{"formula": "Al3Mn4As3TeSe3", "sg": "Pmn21", "xc": "r²SCAN+U", "net moment [μB/atom]": 0.00}
{"formula": "lithium zirconium nitride (Li2Zr3N4)", "sg": "R-3m", "xc": "anisotropic Eliashberg theory in PBEsol", "superconducting temperature by anisotropic Eliashberg theory [K]": 13.1}